DFT results

substitutional nitrogen (N_O) near the interface in an amorphous HfO2-on-InGa3Zn2O8 stack, both layers amorphous, mixed Ga/Hf coordination (2 Ga, 1 Hf), 1.5 Å inside a-InGa3Zn2O8 from interface 1 / r²SCAN (remark: one site in one model; a nearby site is lower; a lower state of another sort isn't counted; includes a wider rearrangement of the stack; not converged with the cell's size; an unsure charge correction; the same calculation in HSE06 missed its lab check) / effective U for charge state +2 -0.56 eV
vacant arsenic site near the boundary between the HfO2 overlayer and indium-terminated InAs(001), depth 1.9 Å into InAs from interface 1 (top cation-terminated InAs(001)/HfO2 interface), bonded to 4 In / HSE (remark: one site in one model; includes a wider rearrangement of the stack; not converged with the cell's size; this method missed its lab check) / effective U for charge state 0 -0.26 eV / effective U for charge state -1 0.70 eV / effective U for charge state -2 -0.31 eV / effective U for charge state -3 0.95 eV
C vacancy near the nitrided SiO2/4H-SiC interfaces on both polar faces, 6.4 Å into the 4H-SiC from interface 1, the Si face, (0001), of 4H-SiC against nitrided SiO2, at a site bonded to 4 Si / TASK (remark: one site in one model; the same calculation in HSE06 missed its lab check) / effective U for charge state +1 0.04 eV / effective U for charge state 0 1.30 eV / effective U for charge state -1 -0.12 eV
a Si vacancy near the interface of Si2N2O on Si(001), 2.3 Å into the Si from interface 1, at a site bonded to 4 Si / HISS (remark: one site in one model; a nearby site is lower; a lower state of another sort isn't counted; includes a wider rearrangement of the stack; the same calculation in HSE06 missed its lab check) / effective U for charge state 0 0.72 eV
oxygen vacancy (V_O) in the vicinity of the SiO2/Si(111) interface, 2.5 Å from interface 2 in a-SiO2, coordinated by 2 Si / HSE (remark: one site in one model; the carrier is trapped on other atoms nearby; its rebonding leaves an atom further out short of a bond; the defect moves or rebonds away from this site; this method missed its lab check) / effective U for charge state +1 -2.71 eV
substitutional zinc (Zn_Hf) near the interface in an amorphous HfO2-on-In3GaZn2O8 stack, both layers amorphous, 1.7 Å from interface 2 in a-HfO2, coordinated by 6 O / r²SCAN (remark: one site in one model; involves a charge at which the stack's own anions bond to each other; the same calculation in HSE06 missed its lab check) / effective U for charge state 0 0.70 eV
interstitial H atom near the interface of HfO2 with GaN(0001), HfO2 on N-face GaN(000-1), interface 2, 5.1 Å deep in the GaN, 1 N neighbours for q = +1, 3 Ga for q = -1 / r²SCAN (remark: one site in one model; the same calculation in HSE06 missed its lab check) / effective U for charge state 0 -2.25 eV
interstitial H atom near the interface of Al2O3 with In0.5Ga0.5As(110), 8.0 Å into the In0.5Ga0.5As from interface 2, the lower (110) face of In0.5Ga0.5As against Al2O3, bonded to 1 As at charge +1, bonded to 1 Ga at charge -1 / HISS (remark: one site in one model; the same calculation in HSE06 missed its lab check) / effective U for charge state 0 -0.68 eV
interstitial O near the interface of SiO2 on Si0.75Ge0.25(001) strained to Si, 1.8-Å depth in Si0.75Ge0.25 relative to interface 1, 2 Si first neighbours at q = 0 versus 2 at q = -2 / HISS (remark: one site in one model; its rebonding leaves an atom further out short of a bond; the defect moves or rebonds away from this site; its depth differs with its charge; the same calculation in HSE06 missed its lab check) / effective U for charge state -1 -2.81 eV
interstitial O near the a-HfO2/a-InGaZn4O7 interface, a-HfO2 at 1.6 Å from interface 2, charge state +2: 1 O, charge state -2: 1 Hf + 1 In + 2 Zn / HISS (remark: one site in one model; its depth differs with its charge; the same calculation in HSE06 missed its lab check) / effective U for charge state +1 1.11 eV
missing aluminum atom near the interface of Al0.25Ga0.75N coherently grown on GaN(0001), Al0.25Ga0.75N side of interface 2, which is the N-polar (000-1) face of GaN, 6.1 Å in, 4 N nearest neighbours / r²SCAN (remark: one site in one model; the defect moves or rebonds away from this site; the same calculation in HSE06 missed its lab check) / effective U for charge state +3 0.90 eV
interstitial O atom near the interface of Al2O3 with GaN(0001), 3.2 Å into the GaN from interface 1, the Ga face, (0001), of GaN against Al2O3, bonded to 4 Ga at charge +2, bonded to 2 Ga + 1 N at charge 0 / r²SCAN (remark: one site in one model; includes a wider rearrangement of the stack; the defect moves or rebonds away from this site; the same calculation in HSE06 missed its lab check) / effective U for charge state +1 -0.20 eV
Zr_Si defect near the orthorhombic Hf0.5Zr0.5O2(100)/amorphous SiO2 interface, 1.1 Å from interface 1 in a-SiO2, coordinated by 4 O / HSE (remark: one site in one model; this method missed its lab check) / effective U for charge state 0 4.87 eV
N vacancy close to the Si3N4/Al0.25Ga0.75N interface for the two polar orientations of Al0.25Ga0.75N, 5.0 Å inside a-Si3N4, from interface 1, the metal face (0001) of Al0.25Ga0.75N against Si3N4, at a 3-fold Si-coordinated site / HSE (remark: one site in one model; includes a wider rearrangement of the stack; this method missed its lab check) / effective U for charge state 0 0.59 eV
interstitial H near the interface of SiO2 on Si0.5Ge0.5(001) strained to Si, on the a-SiO2 side, 0.6 Å from interface 1, bonds to Si: 1 at charge +1, 1 at charge -1 / TASK (remark: one site in one model; includes a wider rearrangement of the stack; its rebonding leaves an atom further out short of a bond; the same calculation in HSE06 missed its lab check) / effective U for charge state 0 0.54 eV
interstitial O atom near the interface of Al2SiO5 with GaN(0001), 0.4 Å into the amorphous Al2SiO5 from interface 2, the N face, (000-1), of GaN against Al2SiO5, bonded to 1 H + 1 N at charge 0, bonded to 2 Al at charge -2 / HSE (remark: one site in one model; includes a wider rearrangement of the stack; the defect moves or rebonds away from this site; this method missed its lab check) / effective U for charge state -1 -0.29 eV
interstitial hydrogen close to the interface of o-HfO2(100) with amorphous Al2O3, distance to interface 1 = 3.5 Å, in a-Al2O3, CN(O) = 1 at q = +1, CN(Al) = 2 at q = -1 / HISS (remark: one site in one model; its depth differs with its charge; the same calculation in HSE06 missed its lab check) / effective U for charge state 0 -3.43 eV
Si vacancy near the Al2O3/Si(001) interface, 0.2 Å into the Si from interface 1, the upper (001) face of Si against Al2O3, at a site bonded to 2 O + 2 Si / TASK (remark: one site in one model; includes a wider rearrangement of the stack; the carrier is trapped on other atoms nearby; its rebonding leaves an atom further out short of a bond; not converged with the cell's size; the same calculation in HSE06 missed its lab check) / effective U for charge state -1 -0.24 eV
La on Hf's site near the interface of monoclinic HfO2(001) on amorphous SiO2, 0.9 Å into monoclinic HfO2 from interface 2, site bonded to 7 O / HSE (remark: one site in one model; involves a charge at which the stack's own anions bond to each other; this method missed its lab check) / effective U for charge state 0 -0.05 eV
interstitial Ga near the a-Al2O3/a-InGaZn4O7 interface, 1.0 Å from interface 1 on the a-InGaZn4O7 side, q = +3: 5 O neighbours, q = +1: 3 O + 1 Zn neighbours / r²SCAN (remark: one site in one model; includes a wider rearrangement of the stack; the defect moves or rebonds away from this site; the same calculation in HSE06 missed its lab check) / effective U for charge state +2 -1.58 eV
N_O defect in a-In-Ga-Zn-O with a cation ratio of In:Ga:Zn = 5:1:3, site mean / HSE06 (relaxed in HSE06) (remark: a learned potential made the glass; not checked against measurements, and a related check on crystals missed) / effective Hubbard correlation energy U of the defect -0.03 eV
V_O near the interfaces of a Hf0.5Zr0.5O2/SiO2 bilayer on Si(001), interface no. 4, lower (001) face of Si/amorphous SiO2, 1.0 Å from the interface into the SiO2, site coordinated by 2 Si / TASK (remark: one site in one model; not converged with the cell's size; the same calculation in HSE06 missed its lab check) / effective U for charge state +1 -2.07 eV
Ga-vacancy defect near the interface of a pseudomorphically strained Al0.5Ga0.5N epilayer on GaN(0001), interface 2: N-polar GaN(000-1) against Al0.5Ga0.5N, site 4.2 Å into GaN with 4 N neighbours / TASK (remark: one site in one model; the defect moves or rebonds away from this site; the same calculation in HSE06 missed its lab check) / effective U for charge state +3 0.86 eV
an O vacancy near the interface of GeO2 on Ge(111), 0.6 Å into the amorphous GeO2 from interface 1, at a site bonded to 2 Ge / HSE (remark: one site in one model; this method missed its lab check) / effective U for charge state 0 2.34 eV / effective U for charge state -1 0.05 eV
O vacancy near the amorphous Al2O3/amorphous SiO2 interface, 4.7 Å from interface 1 in a-SiO2, coordinated by 2 Si / r²SCAN (remark: one site in one model; the carrier is trapped on other atoms nearby; its rebonding leaves an atom further out short of a bond; the same calculation in HSE06 missed its lab check) / effective U for charge state +1 -1.76 eV
interstitial H near the interface of Si3N4 on Si(111), 4.1 Å into the Si from interface 2, bonded to 2 Si at charge +1, bonded to 1 Si at charge -1 / r²SCAN (remark: one site in one model; its depth differs with its charge; the same calculation in HSE06 missed its lab check) / effective U for charge state 0 0.25 eV
interstitial H near the interface of HfO2 on Ge(001), 3.8 Å into the amorphous HfO2 from interface 1, the upper (001) face of Ge against HfO2, bonded to 1 O at charge +1, bonded to 3 Hf at charge -1 / TASK (remark: one site in one model; includes a wider rearrangement of the stack; its rebonding leaves an atom further out short of a bond; its depth differs with its charge; the same calculation in HSE06 missed its lab check) / effective U for charge state 0 -1.97 eV